[r²SCAN] Cd2 Pb1 S3 (space group Imm2), uniaxially strained by +3% along [001]: lattice constant a = 4.187 Å, lattice constant b = 13.06 Å, lattice constant c = 6.252 Å, density = 5.131 g/cm³, mean distance to the nearest neighbour = 2.591 Å, shortest distance from S to its first shell of neighbours = 2.541 Å
[HSE06] tungsten monosulfide (space group I4_1md), fixed NbS cell (remark: without LO-TO splitting): highest zone-center phonon = 366 cm⁻¹
[HSE06] Ag1 F8 Y2 (space group C2/m), fixed La2AgF8 cell (remark: without LO-TO splitting): highest zone-center phonon = 412 cm⁻¹
[r²SCAN] CaIn3Pd4 (space group Im-3m): formation energy = -0.6 eV per atom
[HSE06] Ga1 In2 N5 Y2 (space group R-3m), (10-10) plane strained biaxially by -1.5%: volume = 12 Å³ per atom
[PET-OMat-S (machine-learned potential)] Cd1 In2 N4 Si1 (space group I-42m): formation energy = -0.3 eV per atom
[r²SCAN] S2 Se1 Y2 (space group C2/c): theoretical band gap = 1.8 eV
[HSE06] Bi1 Ca1 I6 K1 (space group P312): theoretical band gap = 3.7 eV
[HISS] SrHfAu2 (space group P4/mmm): bulk modulus = 82 GPa
[optB86b-vdW] Fe1 Zn3 Zr2 (space group R-3m): magnetic moment = 0.0 μB per atom
[PET-MAD-S 1.6 (machine-learned potential)] Ga6 P1 Sb5 (space group P3m1): shear modulus (Hill average) = 32.54 GPa, Young's modulus (Hill average) = 80.87 GPa, elastic constant C11 = 97.70 GPa, elastic constant C12 = 34.73 GPa, elastic constant C13 = 21.85 GPa, elastic constant C33 = 119.6 GPa
[rVV10] Au2 Cu4 Pt1 (space group I4/mmm): volume = 16 Å³ per atom
[LDA] ordered AlP0.4Sb0.2As0.4 (space group C2) (remark: doubtful: it includes the strain energy of another functional's geometry): energy of mixing from Al5P2As3 and Al5P2Sb3 in the C2 structure = 7.903 meV/atom
[MACE-MPA-0 (machine-learned potential)] Se4 Sn1 Zn2 (space group I-4), at 6 GPa: volume = 23 Å³ per atom
[r²SCAN] Na1 Rb1 S2 Zn1 (space group C2/c), [010]–[100] shear strain: +3.6%: mean distance to the nearest neighbour = 2.616 Å, shortest distance from Na to its first shell of neighbours = 2.695 Å, longest distance from Na to its first shell of neighbours = 2.747 Å
[r²SCAN] B8 Ca1 Nb2 Zr1 (space group Immm): density of states within about 0.4 eV of the Fermi level = 0.154 states/eV per atom
[r2SCAN+D3(BJ)-ATM] Ba1 Ca1 F6 Sr1 (space group Imm2): electron effective mass = 0.54 electron masses
[LDA] Rb1 Se3 Si1 Tl1 (space group P1) (remark: doubtful: it includes the strain energy of another functional's geometry): formation energy = -0.7 eV per atom
[PET-OMat-S (machine-learned potential)] ordered Mg3Al0.5Ga0.5 (space group P4/mmm): formation energy = 0.0 eV per atom
[PBE0] ordered Mg0.25Cd0.5Hg0.25Te (space group Pm), at 4 GPa: theoretical smallest direct gap = 2.186 eV
[GGA-PBEsol] Cd1 Li1 O2 Rb1 (space group P3m1) (remark: doubtful): static dielectric constant = 11
[HSE06] Pb3 S2 Se1 (space group Cmcm): theoretical smallest direct gap = 1.823 eV
[r²SCAN] Au1 Br1 Cl1 Cs4 I1 (space group P2/m) (remark: doubtful): electron effective mass = 0.68 electron masses
[GGA-PBEsol] Ag9 Li1 (space group P4/mmm): volume = 16 Å³ per atom